Computed values

crystal; symmetry; system; theory; remark; result
La₂Ir₂Ga₃Sb₃; Cm; -; vdW-DF-cx; doubtful: it includes the strain energy of another functional's geometry; formation energy per atom -0.63 eV atom⁻¹
Fe₃CuZn₄; Im-3m; -; GGA-PBE; not the ground state; "density 7.919 g cm⁻³; average nearest-neighbour interatomic distance 2.560 angstrom; a-axis lattice constant 5.912 angstrom; mean distance between the iron site and the 8 closest atoms 2.560 angstrom"
SrCaZr2O6; Imm2; at 15 GPa; PBE0@PBE; -; calculated direct gap Eg,dir 6.527 eV
Li2InBi; Fm-3m; at 2 GPa; GGA-PBEsol; -; K0 45 GPa
Mo2S3Se; P3m1; -; GGA-PBEsol; -; calculated direct gap Eg,dir 1.325 eV
Hf2Au; I4/mmm; -; LDA; -; "average DOS within approximately ±0.2 eV of the Fermi level 0.353 states/eV per atom; mean Fermi velocity ⟨vF⟩ 5.233 10⁵ m/s"
YPd₃Ge; P4mm; +1% (001) biaxial strain; GGA-PBEsol; -; calculated band gap Eg 0.00 eV
Co2NiPt; I4/mmm; -; PET-OMat-S (machine-learned potential); -; K0 166 GPa
ordered MoSe₁.₇₅S₀.₂₅; -; 2D sheet; GGA-PBE; doubtful; EA 3.64 eV
Mn₃Ag₄ZnO₈; C2/m; -; PBE+U; -; total magnetic moment per atom 0.69 μ_B/atom
L12 Fe₃Ni; Pm-3m; -; GGA-PBEsol; -; "average DOS within approximately ±0.2 eV of the Fermi level 1.351 states/eV per atom; mean Fermi velocity ⟨vF⟩ 2.740 10⁵ m/s"
HfNbAlC; P3m1; -; SevenNet-l3i5 (machine-learned potential); -; cell volume per atom 15.7 Å3/atom
Li3CuB4C4; P2/m; -1.5% uniaxial strain along [001]; GGA-PBEsol; -; "strain energy per atom 0.553 meV/atom; uniaxial tensile stress (negative in compression) -1.000 GPa"
RhNiAl₂; P4/mmm; -; GGA-PBE; -; formation energy per atom -0.83 eV atom⁻¹
4H-Ge; P6₃/mmc; +3% (10-10) biaxial strain; GGA-PBEsol; doubtful: the k-mesh, or the interpolation on it, may be too coarse; lowest optical phonon frequency at Γ (imaginary shown as negative) 47.54 cm^-1
InGaAl₂P₄; R3m; +1.5% biaxial strain parallel to (10-10), zero out-of-plane strain; GGA-PBEsol; -; "strain energy per atom 5.560 meV/atom; mean in-plane normal stress in the tension-positive convention 2.739 GPa"